Relaxed structures from a DFT study of these cases, among others:
- the reaction O(surface) + 2 HF(g) → 2 F(surface) + H2O(g) on fluorinated wurtzite ZnO(0001), with 5.6 bridging F per nm², after replacing 0.9 O per nm² by 2 F each
- the reaction O(surface) + F2(g) → 2 F(surface) + 1/2 O2(g) on fluorinated wurtzite ZnO(0001), with 5.6 bridging F per nm², after replacing 0.9 O per nm² by 2 F each
- the removal of one surface atom as ZnF2(g) on fluorinated wurtzite ZnO(0001), with 5.6 bridging F per nm², after replacing 0.9 O per nm² by 2 F each
- the reaction O(surface) + 2 HF(g) → 2 F(surface) + H2O(g) on fluorinated wurtzite ZnO(0001), with 5.6 bridging F per nm², after replacing 1.8 O per nm² by 2 F each
- the reaction O(surface) + F2(g) → 2 F(surface) + 1/2 O2(g) on fluorinated wurtzite ZnO(0001), with 5.6 bridging F per nm², after replacing 1.8 O per nm² by 2 F each
- the removal of one surface atom as ZnF2(g) on fluorinated wurtzite ZnO(0001), with 5.6 bridging F per nm², after replacing 1.8 O per nm² by 2 F each
- the reaction O(surface) + 2 HF(g) → 2 F(surface) + H2O(g) on fluorinated wurtzite ZnO(0001), with 5.6 bridging F per nm², after replacing 2.8 O per nm² by 2 F each
- the reaction O(surface) + F2(g) → 2 F(surface) + 1/2 O2(g) on fluorinated wurtzite ZnO(0001), with 5.6 bridging F per nm², after replacing 2.8 O per nm² by 2 F each

They can include metastable forms and reference structures, such as a clean host or a free molecule. Learned potentials proposed many of the starting structures, and made any amorphous part.

The surface at one coverage (F8H6O47Zn48), relaxed in r2SCAN+rVV10 with the first 54 atoms held:
109
Lattice="11.174 0 0 -5.587 9.677 0 0 0 30" pbc="T T F"
H 0.863 1.576 2
H 6.45 1.576 2
H 0.863 4.802 2
H 6.45 4.801 2
H 0.863 8.027 2
H 6.45 8.027 2
O 0.86 1.577 2.964
O 6.447 1.577 2.964
O 3.672 3.197 2.997
O 9.259 3.197 2.997
O 0.86 4.803 2.964
O 6.447 4.803 2.964
O -1.915 6.423 2.997
O 3.672 6.423 2.997
O 0.86 8.028 2.964
O 6.447 8.029 2.964
O -1.915 9.648 2.997
O 3.672 9.649 2.997
Zn 4.475 1.585 3.592
Zn 10.062 1.585 3.592
Zn 1.898 3.19 3.626
Zn 7.486 3.19 3.626
Zn -1.112 4.81 3.592
Zn 4.475 4.81 3.592
Zn -3.689 6.416 3.626
Zn 1.899 6.416 3.626
Zn -1.112 8.036 3.592
Zn 4.475 8.036 3.592
Zn -3.689 9.642 3.626
Zn 1.898 9.642 3.626
O 4.606 1.587 5.586
O 10.193 1.587 5.586
O 1.751 3.179 5.559
O 7.339 3.179 5.559
O -0.981 4.812 5.586
O 4.606 4.812 5.586
O 1.752 6.405 5.559
O 7.339 6.405 5.559
O -0.981 8.038 5.586
O 4.606 8.038 5.586
O -3.836 9.63 5.559
O 1.751 9.63 5.559
Zn 3.638 3.2 6.166
Zn 9.225 3.2 6.166
Zn -1.949 6.425 6.166
Zn 3.638 6.425 6.166
Zn -1.949 9.651 6.166
Zn 3.638 9.651 6.166
Zn 0.864 1.565 6.272
Zn 6.451 1.565 6.272
Zn 0.864 4.791 6.272
Zn 6.451 4.79 6.272
Zn 0.864 8.016 6.272
Zn 6.451 8.016 6.272
O 9.163 3.228 8.148
O -1.952 6.403 8.111
O 3.665 6.432 8.145
O -1.976 9.594 8.119
O 9.212 0.001 8.161
O 6.423 1.524 8.216
O 3.591 3.172 8.16
O 0.895 4.816 8.249
O 6.44 4.774 8.199
O 0.89 8.036 8.221
O 6.466 8.041 8.197
O 0.855 1.601 8.251
Zn 7.38 6.402 8.7
Zn 4.526 1.529 8.762
Zn 10.121 1.636 8.771
Zn -1.02 4.823 8.779
Zn 4.56 4.782 8.763
Zn -1.015 8.002 8.781
Zn 4.588 8.066 8.763
Zn 7.311 3.148 8.884
Zn 1.836 6.45 8.884
Zn -3.781 9.636 8.89
Zn 1.786 3.2 8.956
Zn 1.799 9.635 8.95
F 7.334 6.359 10.646
O 4.404 1.438 10.692
O 4.571 4.743 10.703
O -0.995 4.827 10.722
O -1.008 7.866 10.687
O 4.675 8.119 10.707
O 10.078 1.784 10.755
O 7.198 3.049 10.829
O -3.796 9.666 10.832
O 1.971 6.5 10.867
O 1.873 9.622 10.938
O 1.748 3.232 11.039
Zn 9.36 0.047 11.329
Zn 0.75 1.529 11.347
Zn 3.714 3.122 11.338
Zn 9.041 3.376 11.25
Zn 3.889 6.451 11.253
Zn 0.833 4.981 11.367
Zn 6.207 1.456 11.525
Zn 0.767 8.018 11.529
Zn -1.924 9.418 11.452
Zn 6.308 4.633 11.786
Zn -1.854 6.376 11.752
Zn 6.411 8.126 11.762
F 8.214 4.815 12.591
F 5.535 6.401 12.594
F -2.945 7.872 12.637
F 10.965 0.153 12.67
F 5.245 3.079 12.717
F 0.046 6.328 12.714
F -0.17 9.562 12.654

The surface at one coverage (F10H6O46Zn48), relaxed in r2SCAN+rVV10 with the first 54 atoms held:
110
Lattice="11.174 0 0 -5.587 9.677 0 0 0 30" pbc="T T F"
H 0.863 1.576 2
H 6.45 1.576 2
H 0.863 4.802 2
H 6.45 4.801 2
H 0.863 8.027 2
H 6.45 8.027 2
O 0.86 1.577 2.964
O 6.447 1.577 2.964
O 3.672 3.197 2.997
O 9.259 3.197 2.997
O 0.86 4.803 2.964
O 6.447 4.803 2.964
O -1.915 6.423 2.997
O 3.672 6.423 2.997
O 0.86 8.028 2.964
O 6.447 8.029 2.964
O -1.915 9.648 2.997
O 3.672 9.649 2.997
Zn 4.475 1.585 3.592
Zn 10.062 1.585 3.592
Zn 1.898 3.19 3.626
Zn 7.486 3.19 3.626
Zn -1.112 4.81 3.592
Zn 4.475 4.81 3.592
Zn -3.689 6.416 3.626
Zn 1.899 6.416 3.626
Zn -1.112 8.036 3.592
Zn 4.475 8.036 3.592
Zn -3.689 9.642 3.626
Zn 1.898 9.642 3.626
O 4.606 1.587 5.586
O 10.193 1.587 5.586
O 1.751 3.179 5.559
O 7.339 3.179 5.559
O -0.981 4.812 5.586
O 4.606 4.812 5.586
O 1.752 6.405 5.559
O 7.339 6.405 5.559
O -0.981 8.038 5.586
O 4.606 8.038 5.586
O -3.836 9.63 5.559
O 1.751 9.63 5.559
Zn 3.638 3.2 6.166
Zn 9.225 3.2 6.166
Zn -1.949 6.425 6.166
Zn 3.638 6.425 6.166
Zn -1.949 9.651 6.166
Zn 3.638 9.651 6.166
Zn 0.864 1.565 6.272
Zn 6.451 1.565 6.272
Zn 0.864 4.791 6.272
Zn 6.451 4.79 6.272
Zn 0.864 8.016 6.272
Zn 6.451 8.016 6.272
O 3.642 3.214 8.122
O 9.254 3.175 8.13
O 3.627 9.623 8.148
O -1.974 9.672 8.125
O 0.899 1.565 8.192
O 6.484 1.558 8.214
O 0.829 4.812 8.206
O 6.467 4.798 8.245
O -1.986 6.409 8.178
O 3.591 6.407 8.158
O 0.834 8.07 8.21
O 6.429 8.013 8.259
Zn 4.59 1.594 8.608
Zn 1.787 3.202 8.716
Zn 10.179 1.553 8.774
Zn 4.562 4.81 8.793
Zn 4.52 8.017 8.837
Zn -1.055 8.052 8.764
Zn 7.433 3.157 8.864
Zn -1.04 4.785 8.851
Zn 1.727 6.438 8.856
Zn 7.371 6.417 8.947
Zn -3.789 9.645 8.896
Zn 1.816 9.633 8.957
F 4.582 1.742 10.577
O -0.824 1.502 10.678
F 1.896 3.272 10.66
O 4.574 4.798 10.748
O -1.171 8.164 10.699
O 7.519 3.151 10.8
O -1.066 4.78 10.799
O 1.609 6.489 10.794
O 4.467 7.915 10.826
O -3.726 9.646 10.833
O 1.859 9.589 10.902
O 7.33 6.419 11.029
Zn 6.428 4.651 11.291
Zn 3.462 6.306 11.266
Zn -1.868 6.461 11.336
Zn 6.339 8.127 11.372
Zn 9.347 0.026 11.52
Zn 3.687 0.139 11.528
Zn -1.751 3.042 11.459
Zn 0.652 8.119 11.458
Zn 0.876 1.496 11.744
Zn 6.715 1.587 11.832
Zn 0.72 4.965 11.795
Zn 3.724 3.361 11.875
F 5.393 0.201 12.59
F 2.822 1.747 12.585
F 0.138 3.191 12.619
F 8.551 1.598 12.747
F 5.599 3.181 12.656
F 2.657 4.9 12.67
F -0.3 6.585 12.698
F 5.54 9.484 12.711

The surface at one coverage (F12H6O45Zn48), relaxed in r2SCAN+rVV10 with the first 54 atoms held:
111
Lattice="11.174 0 0 -5.587 9.677 0 0 0 30" pbc="T T F"
H 0.863 1.576 2
H 6.45 1.576 2
H 0.863 4.802 2
H 6.45 4.801 2
H 0.863 8.027 2
H 6.45 8.027 2
O 0.86 1.577 2.964
O 6.447 1.577 2.964
O 3.672 3.197 2.997
O 9.259 3.197 2.997
O 0.86 4.803 2.964
O 6.447 4.803 2.964
O -1.915 6.423 2.997
O 3.672 6.423 2.997
O 0.86 8.028 2.964
O 6.447 8.029 2.964
O -1.915 9.648 2.997
O 3.672 9.649 2.997
Zn 4.475 1.585 3.592
Zn 10.062 1.585 3.592
Zn 1.898 3.19 3.626
Zn 7.486 3.19 3.626
Zn -1.112 4.81 3.592
Zn 4.475 4.81 3.592
Zn -3.689 6.416 3.626
Zn 1.899 6.416 3.626
Zn -1.112 8.036 3.592
Zn 4.475 8.036 3.592
Zn -3.689 9.642 3.626
Zn 1.898 9.642 3.626
O 4.606 1.587 5.586
O 10.193 1.587 5.586
O 1.751 3.179 5.559
O 7.339 3.179 5.559
O -0.981 4.812 5.586
O 4.606 4.812 5.586
O 1.752 6.405 5.559
O 7.339 6.405 5.559
O -0.981 8.038 5.586
O 4.606 8.038 5.586
O -3.836 9.63 5.559
O 1.751 9.63 5.559
Zn 3.638 3.2 6.166
Zn 9.225 3.2 6.166
Zn -1.949 6.425 6.166
Zn 3.638 6.425 6.166
Zn -1.949 9.651 6.166
Zn 3.638 9.651 6.166
Zn 0.864 1.565 6.272
Zn 6.451 1.565 6.272
Zn 0.864 4.791 6.272
Zn 6.451 4.79 6.272
Zn 0.864 8.016 6.272
Zn 6.451 8.016 6.272
O 9.246 3.149 8.146
O 3.645 3.232 8.135
O 3.586 6.417 8.146
O 3.654 9.615 8.131
O -1.941 9.661 8.141
O 0.885 1.56 8.2
O 6.47 1.598 8.203
O 0.824 4.796 8.198
O -1.963 6.419 8.189
O 0.83 8.044 8.201
O 6.449 8.013 8.246
O 6.447 4.806 8.258
Zn 4.578 1.609 8.624
Zn 1.786 3.197 8.712
Zn 1.811 9.635 8.712
Zn 10.177 1.531 8.838
Zn -1.039 4.774 8.846
Zn -1.031 8.047 8.846
Zn 4.539 8.005 8.845
Zn 7.427 3.182 8.89
Zn 4.535 4.843 8.855
Zn 1.738 6.414 8.87
Zn 7.384 6.416 8.935
Zn -3.776 9.643 8.878
F 4.665 1.764 10.598
F 7.358 0.062 10.663
O 10.282 1.384 10.744
F 1.88 3.213 10.663
O 7.477 3.188 10.837
O -1.084 4.727 10.792
O 4.512 4.89 10.811
O 1.552 6.427 10.768
O 4.533 7.928 10.79
O -1.065 8.152 10.791
O -3.676 9.651 10.813
O 7.372 6.424 11.011
Zn 6.381 4.719 11.293
Zn -1.837 6.435 11.348
Zn 6.388 8.125 11.345
Zn 9.403 2.984 11.433
Zn 3.382 6.455 11.438
Zn 3.747 0.142 11.513
Zn 0.879 1.448 11.734
Zn 0.723 7.999 11.736
Zn 0.703 4.899 11.781
Zn 3.793 9.565 11.778
Zn 6.627 1.733 11.911
Zn 3.68 3.422 11.897
F 5.546 0.208 12.559
F 2.903 1.724 12.568
F 0.112 3.111 12.606
F 2.545 8.162 12.614
F 8.443 1.489 12.718
F 5.551 3.279 12.721
F 2.566 4.873 12.712
F -0.349 6.464 12.771
F 5.663 9.438 12.768

The surface at one coverage (F14H6O44Zn48), relaxed in r2SCAN+rVV10 with the first 54 atoms held:
112
Lattice="11.174 0 0 -5.587 9.677 0 0 0 30" pbc="T T F"
H 0.863 1.576 2
H 6.45 1.576 2
H 0.863 4.802 2
H 6.45 4.801 2
H 0.863 8.027 2
H 6.45 8.027 2
O 0.86 1.577 2.964
O 6.447 1.577 2.964
O 3.672 3.197 2.997
O 9.259 3.197 2.997
O 0.86 4.803 2.964
O 6.447 4.803 2.964
O -1.915 6.423 2.997
O 3.672 6.423 2.997
O 0.86 8.028 2.964
O 6.447 8.029 2.964
O -1.915 9.648 2.997
O 3.672 9.649 2.997
Zn 4.475 1.585 3.592
Zn 10.062 1.585 3.592
Zn 1.898 3.19 3.626
Zn 7.486 3.19 3.626
Zn -1.112 4.81 3.592
Zn 4.475 4.81 3.592
Zn -3.689 6.416 3.626
Zn 1.899 6.416 3.626
Zn -1.112 8.036 3.592
Zn 4.475 8.036 3.592
Zn -3.689 9.642 3.626
Zn 1.898 9.642 3.626
O 4.606 1.587 5.586
O 10.193 1.587 5.586
O 1.751 3.179 5.559
O 7.339 3.179 5.559
O -0.981 4.812 5.586
O 4.606 4.812 5.586
O 1.752 6.405 5.559
O 7.339 6.405 5.559
O -0.981 8.038 5.586
O 4.606 8.038 5.586
O -3.836 9.63 5.559
O 1.751 9.63 5.559
Zn 3.638 3.2 6.166
Zn 9.225 3.2 6.166
Zn -1.949 6.425 6.166
Zn 3.638 6.425 6.166
Zn -1.949 9.651 6.166
Zn 3.638 9.651 6.166
Zn 0.864 1.565 6.272
Zn 6.451 1.565 6.272
Zn 0.864 4.791 6.272
Zn 6.451 4.79 6.272
Zn 0.864 8.016 6.272
Zn 6.451 8.016 6.272
O 9.211 3.189 8.131
O -1.948 6.399 8.124
O 3.629 9.669 8.13
O 0.858 1.581 8.236
O 6.424 1.571 8.209
O 3.65 3.191 8.182
O 0.861 4.785 8.225
O 6.429 4.819 8.213
O 3.622 6.427 8.155
O 0.882 7.99 8.209
O 6.469 8.07 8.216
O -1.959 9.614 8.16
Zn 4.571 8.051 8.615
Zn 7.376 3.19 8.723
Zn 7.396 6.433 8.726
Zn 1.781 9.626 8.723
Zn 4.548 1.541 8.842
Zn -1.032 4.796 8.839
Zn 4.554 4.827 8.841
Zn -1.008 7.994 8.822
Zn 10.14 1.596 8.851
Zn 1.797 3.189 8.92
Zn 1.782 6.383 8.942
Zn -3.78 9.672 8.963
F 4.625 8.161 10.596
F 7.356 0.022 10.68
F 7.19 3.204 10.676
O -1.122 4.765 10.749
F 7.282 6.486 10.683
O -0.943 7.877 10.729
O 4.568 1.493 10.8
O 10.028 1.592 10.763
O 4.575 4.927 10.796
O 1.826 0.057 10.918
O 1.867 3.2 10.904
O 1.841 6.328 10.88
Zn 3.772 3.204 11.279
Zn -1.841 9.45 11.424
Zn 0.708 1.637 11.509
Zn 0.714 4.747 11.535
Zn 3.678 6.561 11.511
Zn 9.248 3.218 11.703
Zn -1.838 6.35 11.729
Zn 9.217 0.168 11.841
Zn 6.268 4.886 11.837
Zn 0.802 7.826 11.762
Zn 6.241 1.542 11.887
Zn -4.623 8.24 11.933
F 2.82 8.186 12.536
F 8.071 1.704 12.645
F 8.075 4.795 12.575
F 5.475 6.682 12.606
F -0.093 3.146 12.714
F 5.383 3.228 12.708
F -2.818 7.862 12.697
F 0.02 9.482 12.686
F 11.019 0.006 12.766
F -0.042 6.245 12.802

The surface at one coverage (F18H6O42Zn48), relaxed in r2SCAN+rVV10 with the first 54 atoms held:
114
Lattice="11.174 0 0 -5.587 9.677 0 0 0 30" pbc="T T F"
H 0.863 1.576 2
H 6.45 1.576 2
H 0.863 4.802 2
H 6.45 4.801 2
H 0.863 8.027 2
H 6.45 8.027 2
O 0.86 1.577 2.964
O 6.447 1.577 2.964
O 3.672 3.197 2.997
O 9.259 3.197 2.997
O 0.86 4.803 2.964
O 6.447 4.803 2.964
O -1.915 6.423 2.997
O 3.672 6.423 2.997
O 0.86 8.028 2.964
O 6.447 8.029 2.964
O -1.915 9.648 2.997
O 3.672 9.649 2.997
Zn 4.475 1.585 3.592
Zn 10.062 1.585 3.592
Zn 1.898 3.19 3.626
Zn 7.486 3.19 3.626
Zn -1.112 4.81 3.592
Zn 4.475 4.81 3.592
Zn -3.689 6.416 3.626
Zn 1.899 6.416 3.626
Zn -1.112 8.036 3.592
Zn 4.475 8.036 3.592
Zn -3.689 9.642 3.626
Zn 1.898 9.642 3.626
O 4.606 1.587 5.586
O 10.193 1.587 5.586
O 1.751 3.179 5.559
O 7.339 3.179 5.559
O -0.981 4.812 5.586
O 4.606 4.812 5.586
O 1.752 6.405 5.559
O 7.339 6.405 5.559
O -0.981 8.038 5.586
O 4.606 8.038 5.586
O -3.836 9.63 5.559
O 1.751 9.63 5.559
Zn 3.638 3.2 6.166
Zn 9.225 3.2 6.166
Zn -1.949 6.425 6.166
Zn 3.638 6.425 6.166
Zn -1.949 9.651 6.166
Zn 3.638 9.651 6.166
Zn 0.864 1.565 6.272
Zn 6.451 1.565 6.272
Zn 0.864 4.791 6.272
Zn 6.451 4.79 6.272
Zn 0.864 8.016 6.272
Zn 6.451 8.016 6.272
O 3.653 3.176 8.15
O 9.24 3.176 8.15
O -1.978 6.418 8.147
O 3.609 6.418 8.147
O -1.96 9.672 8.149
O 3.627 9.672 8.149
O 0.833 1.561 8.217
O 6.42 1.56 8.217
O 0.869 4.821 8.218
O 6.456 4.82 8.218
O 0.87 8.011 8.215
O 6.457 8.011 8.215
Zn 1.79 3.171 8.71
Zn 7.378 3.17 8.71
Zn -1.026 4.811 8.682
Zn 4.561 4.81 8.682
Zn -1.027 8.049 8.656
Zn 4.56 8.049 8.657
Zn 4.557 1.571 8.931
Zn 10.144 1.57 8.932
Zn -3.793 9.634 8.917
Zn 1.794 9.634 8.917
Zn 1.795 6.425 8.969
Zn 7.382 6.425 8.969
F -1.057 7.966 10.629
F 4.531 7.967 10.63
F 7.42 3.248 10.669
F 1.835 3.253 10.669
F -1.004 4.821 10.657
F 4.583 4.822 10.657
O -3.81 9.626 10.818
O 1.776 9.626 10.818
O 4.554 1.609 10.858
O 10.141 1.608 10.858
O 1.808 6.393 10.886
O 7.395 6.392 10.886
Zn 0.762 1.428 11.723
Zn 6.35 1.43 11.72
Zn -4.641 8.037 11.736
Zn 0.945 8.037 11.736
Zn 3.544 0.068 11.765
Zn 9.131 0.067 11.765
Zn 0.932 4.904 11.823
Zn 6.518 4.904 11.824
Zn 3.722 3.088 11.858
Zn 9.31 3.087 11.859
Zn -2.034 6.446 11.859
Zn 3.553 6.447 11.86
F 0.046 3.351 12.621
F 5.633 3.352 12.622
F -0.213 6.443 12.633
F 5.374 6.444 12.634
F 2.523 1.687 12.738
F 8.11 1.686 12.739
F 2.855 4.663 12.689
F 8.442 4.662 12.688
F -0.209 9.463 12.669
F 5.379 9.463 12.67
F -2.785 8.081 12.776
F 2.803 8.082 12.776
